Simulation summary

Calculations on the first transition state in the aqueous oxidation of the Si-H bond of Si(OH)3-H by H2O2 (3 further explicit waters, etchant at 1 mol/L, multistep oxidation; at this point: Si-O forms and H transfer) with B3LYP-D4/C-PCM yield a Si-H distance (bond to the leaving group) of 1.486 Å, a magnitude of the imaginary frequency of 467 cm-1, a Si-O distance (forming bond) of 1.940 Å and an angle between the forming bond and the bond to the leaving group of 78 degrees.

With B3LYP-D4/C-PCM, we obtain for the first transition state in the aqueous cleavage of the Si-H bond of Si(SiH3)(PH2)(OH)-H (a cluster model of silicon with phosphorus) by HF (3 further explicit waters, etchant at 1 mol/L, associative path; at this point: Si-F forms and 2 H transfers) a Si-H distance (bond to the leaving group) of 1.489 Å, a magnitude of the imaginary frequency of 293 cm-1, a Si-F distance (forming bond) of 1.893 Å and an angle between the forming bond and the bond to the leaving group of 86 degrees.

Calculations on the fourth transition state in the aqueous oxidation of the Si-H bond of SiHF2-H by HO2⁻ (3 further explicit waters, etchant at 1 mol/L, multistep oxidation; at this point: 4 H transfers) with B3LYP-D4/C-PCM yield a Si-H distance (bond to the leaving group) of 1.476 Å and a magnitude of the imaginary frequency of 898 cm-1.

Calculations on the second transition state in the aqueous cleavage of the Si-H bond of SiH(SiH3)2-H (a cluster model of silicon) by F⁻ (2 further explicit waters, etchant at 1 mol/L, associative path; at this point: Si-H breaks and H transfer) with B3LYP-D4/C-PCM yield a Si-H distance (bond to the leaving group) of 2.264 Å and a magnitude of the imaginary frequency of 183 cm-1.

Calculations on the gas-phase reaction MoOF4 + SiH(NH2)3 → MoH(OSi(NH2)3)F4 (second reactant: a molecular model of a hydride on nitride; surface modeled: silicon nitride) with ωB97X-V (remark: the new group bends back onto the metal, which a surface may not allow) yield a Si-H distance (broken bond, in the product) of 4.22 Å, a Si-H Mayer bond order (broken bond, in the product) of 0.00, a Mo-H distance (new bond in the product) of 1.64 Å, a Mo-H Mayer bond order (new bond in the product) of 0.92, a Si-O distance (new bond in the product) of 1.66 Å and a Si-O Mayer bond order (new bond in the product) of 1.06.

With B3LYP-D4/C-PCM, we obtain for the first transition state in the aqueous cleavage of the Si-H bond of Si(OSiH3)3-H (a cluster model of silicon's native oxide) by HF with acetic acid (3 further explicit waters, etchant at 1 mol/L, its parts already together, associative path; at this point: Si-F forms) a Si-H distance (bond to the leaving group) of 1.459 Å, a magnitude of the imaginary frequency of 110 cm-1, a Si-F distance (forming bond) of 2.295 Å and an angle between the forming bond and the bond to the leaving group of 74 degrees.

Calculations on gas-phase SiH₂Cl₂ activation by Co(CO)₂(NO) through oxidative addition to yield CoH(SiHCl₂)(CO)₂(NO) with ωB97X-D3(BJ) (remark: spin-contaminated; the bond is only partly broken in the product) yield a Si-H distance (broken bond, in the product) of 1.70 Å, a Si-H Mayer bond order (broken bond, in the product) of 0.47, a Co-Si distance (new bond in the product) of 2.29 Å, a Co-Si Mayer bond order (new bond in the product) of 0.65, a Co-H distance (new bond in the product) of 1.55 Å and a Co-H Mayer bond order (new bond in the product) of 0.46.

Calculations on the transition state for the gas-phase silylation reaction SiH₂I₂ + SiH₄ → SiH₃SiHI₂ + H₂ (singlet path) with ωB97X-D3(BJ) yield a Si-H distance (shorter breaking bond) of 1.63 Å, a Si-H Mayer bond order (shorter breaking bond) of 0.57, a Si-H distance (longer breaking bond) of 1.79 Å, a Si-H Mayer bond order (longer breaking bond) of 0.31, a Si-Si distance (forming bond) of 2.57 Å and a Si-Si Mayer bond order (forming bond) of 0.53.

With B3LYP-D4/C-PCM, we obtain for the fourth transition state in the aqueous cleavage of the Si-H bond of Si(GeH3)F2-H (a cluster model of SiGe) by F⁻ (3 further explicit waters, etchant at 1 mol/L, associative path; at this point: Si-H breaks and 3 H transfers) a Si-H distance (bond to the leaving group) of 1.646 Å and a magnitude of the imaginary frequency of 737 cm-1.

Calculations on the first transition state in the aqueous cleavage of the Si-H bond of Si(SiH3)(NH2)(OH)-H (a cluster model of silicon with nitrogen) by HF (3 further explicit waters, etchant at 1 mol/L, associative path; at this point: Si-F forms and Si-O forms) with B3LYP-D4/C-PCM yield a Si-H distance (bond to the leaving group) of 1.478 Å and a magnitude of the imaginary frequency of 165 cm-1.

With ωB97X-D3(BJ), we obtain for the reaction of SiH₂I₂ with CH₃OH to form SiHI₂OCH₃ and H₂ in the gas phase a Si-H distance (reacting bond in the first reactant) of 1.48 Å, a Si-H Mayer bond order (reacting bond in the first reactant) of 0.94, a Hirshfeld charge on the Si in the first reactant of 0.24 e, a H-O distance (reacting bond in the second reactant) of 0.96 Å and a H-O Mayer bond order (reacting bond in the second reactant) of 0.98.

With ωB97X-D3(BJ), we obtain for the transition state of the gas-phase ligand exchange SiHCl3 + Al(N(CH3)2)3 → SiCl3N(CH3)2 + AlH(N(CH3)2)2 (singlet path) a Si-H distance (breaking bond) of 1.48 Å, a Si-H Mayer bond order (breaking bond) of 0.79, a Al-N distance (breaking bond) of 1.83 Å, a Al-N Mayer bond order (breaking bond) of 0.91, a Si-N distance (forming bond) of 2.62 Å and a Si-N Mayer bond order (forming bond) of 0.21.

With ωB97X-D3(BJ), we obtain for gaseous SiHClBrI (name: bromochloroiodosilane) a Si-H distance of 1.467 Å, a Si-Cl distance of 2.032 Å, a Si-Br distance of 2.191 Å, a Si-I distance of 2.396 Å, a Br-Si-Cl angle of 109 degrees and a Br-Si-H angle of 109 degrees.

With B3LYP-D4/C-PCM, we obtain for the first transition state in the aqueous cleavage of the Si-H bond of SiH(SiH3)2-H (a cluster model of silicon) by HF2⁻ (1 further explicit water, etchant at 1 mol/L, associative path; at this point: Si-F forms) a Si-H distance (bond to the leaving group) of 1.539 Å, a magnitude of the imaginary frequency of 90 cm-1, a Si-F distance (forming bond) of 2.177 Å and an angle between the forming bond and the bond to the leaving group of 178 degrees.

Calculations on the second transition state in the aqueous oxidation of the Si-H bond of Si(SiH3)(PH2)(OH)-H (a cluster model of silicon with phosphorus) by HO2⁻ (3 further explicit waters, etchant at 1 mol/L, multistep oxidation; at this point: H-O forms, Si-H breaks, O-O breaks and H transfer) with B3LYP-D4/C-PCM yield a Si-H distance (bond to the leaving group) of 1.621 Å and a magnitude of the imaginary frequency of 650 cm-1.

Calculations on the second transition state in the aqueous cleavage of the Si-H bond of Si(OSiH3)2(SiH3)-H (a cluster model of silicon's native oxide) by water (3 further explicit waters, in pure water, associative path; at this point: Si-H breaks and 2 H transfers) with B3LYP-D4/C-PCM yield a Si-H distance (bond to the leaving group) of 1.699 Å and a magnitude of the imaginary frequency of 423 cm-1.

Calculations on gas-phase SiH₂Cl₂ activation by CuCl through oxidative addition to yield CuH(SiHCl₂)Cl with ωB97X-D3(BJ) (remark: a species has a lower, rearranged form; the path may end in a higher isomer of the product; a species is a high-lying triplet, not what would really form) yield a Si-H distance (broken bond, in the product) of 3.91 Å, a Si-H Mayer bond order (broken bond, in the product) of 0.00, a Cu-Si distance (new bond in the product) of 2.47 Å, a Cu-Si Mayer bond order (new bond in the product) of 0.47, a Cu-H distance (new bond in the product) of 1.52 Å and a Cu-H Mayer bond order (new bond in the product) of 0.77.

With ωB97X-D3(BJ), we obtain for gaseous SiH(NH2)⁻ (doublet, anion of: amidohydridosilicon) (remark: more diffuse functions might bind the anion more; the ion is at best metastable) a Si-H distance (center to ligand) of 1.547 Å, a Si-N distance of 1.822 Å and a H-Si-N angle of 94 degrees.

With PBE0-D3(BJ), we obtain for gaseous SiH3(StBu) a Si-H distance (centre to ligand) of 1.483 Å, a Si-S distance (centre to ligand) of 2.125 Å, an intrinsic atomic orbital charge on the central Si of 0.55 e and a Bader charge on the central Si of 2.68 e.

Calculations on the reaction of SiH₂Cl₂ with HI to form SiHCl₂I and H₂ in the gas phase with ωB97X-D3(BJ) yield a Si-H distance (reacting bond in the first reactant) of 1.47 Å, a Si-H Mayer bond order (reacting bond in the first reactant) of 0.94, a Hirshfeld charge on the Si in the first reactant of 0.35 e, a H-I distance (reacting bond in the second reactant) of 1.61 Å and a H-I Mayer bond order (reacting bond in the second reactant) of 0.99.

With ωB97X-D3(BJ), we obtain for the transition state of the gas-phase ligand exchange SiH3N(CH3)2 + BCl3 → SiH2ClN(CH3)2 + BHCl2 (singlet path) a Si-H distance (breaking bond) of 1.81 Å, a Si-H Mayer bond order (breaking bond) of 0.35, a B-Cl distance (breaking bond) of 1.90 Å, a B-Cl Mayer bond order (breaking bond) of 0.90, a Si-Cl distance (forming bond) of 2.50 Å and a Si-Cl Mayer bond order (forming bond) of 0.44.

With ωB97X-D3(BJ), we obtain for the reaction of SiH(CH₃)₃ with HCl to form SiCl(CH₃)₃ and H₂ in the gas phase a Si-H distance (reacting bond in the first reactant) of 1.49 Å, a Si-H Mayer bond order (reacting bond in the first reactant) of 0.94, a Hirshfeld charge on the Si in the first reactant of 0.36 e, a H-Cl distance (reacting bond in the second reactant) of 1.28 Å and a H-Cl Mayer bond order (reacting bond in the second reactant) of 0.99.

Calculations on gaseous SiH2BrI⁺ (doublet, cation of: bromoiodosilane) with ωB97X-D3(BJ) yield a Si-H distance (center to ligand) of 1.465 Å, a Si-Br distance of 2.213 Å, a Si-I distance of 2.468 Å, a Br-Si-H angle of 113 degrees, a Br-Si-I angle of 82 degrees and a H-Si-H angle of 120 degrees.

With B3LYP-D4/C-PCM, we obtain for the intermediate in the aqueous cleavage of the Si-H bond of Si(SiH3)(CH3)(OH)-H (a cluster model of silicon with carbon) by HF2⁻ (3 further explicit waters, etchant at 1 mol/L, associative path; at this point: adduct) a Si-H distance (bond to the leaving group) of 1.488 Å, a Si-F distance (new bond) of 1.779 Å and an angle between the new bond and the bond to the leaving group of 90 degrees.

With PBE0-D3(BJ), we obtain for gaseous SiH3(CF3) a Si-H distance (centre to ligand) of 1.479 Å, a Si-C distance (centre to ligand) of 1.933 Å, an intrinsic atomic orbital charge on the central Si of 0.59 e and a Bader charge on the central Si of 2.71 e.

Calculations on the gas-phase oxidative addition Ir(hfac)(CO) + SiH4 → IrH(SiH3)(hfac)(CO) (hfac: hexafluoroacetylacetonate) with ωB97X-D3(BJ) yield a Si-H distance (broken bond, in the product) of 2.39 Å, a Si-H Mayer bond order (broken bond, in the product) of 0.12, a Ir-Si distance (new bond in the product) of 2.30 Å, a Ir-Si Mayer bond order (new bond in the product) of 1.08, a Ir-H distance (new bond in the product) of 1.57 Å and a Ir-H Mayer bond order (new bond in the product) of 0.85.